DFT results

silver aluminate (AgAlO2) [I-42d, #122], (110) facet, 8.7-Å-thick slab
functional: HISS
calculated Eg^dir: 3.413 eV

SnGeTe3 [Ima2]
functional: PBEsol
remark: without LO-TO splitting
highest Γ-point phonon frequency: 162 1/cm

RbAlSe2 [C2/c, #15]
functional: HSE06
median photon energy of the optical transitions: 7.500 eV

Zr3AlN, (110) surface slab, about 10 Å thick, with indium in place of the outermost aluminum
functional: HSE06
workfunction: 3.35 eV

B1 gallium nitride, vanadium-for-gallium substitution, substituted fraction x = 1/16
functional: TM
remark: doubtful: it includes the strain energy of another functional's geometry
energy of substitution: -0.83 eV

Zr6N6TeS2 [P-31m]
functional: r2SCAN
electron effective mass: 0.42 m_0

Sn4GeS4Se6 [Cm, #8], ultrathin sheet, 2-layer
functional: HISS
electron effective mass: 0.36 m_0

RhTaO4 [P2/c, #13], neutral copper at an interstitial site, simulation box of 48 atoms
functional: AM05
calculated widest gap in the density of states around EF: 0.469 eV
calculated occupied-unoccupied gap: 0.000 eV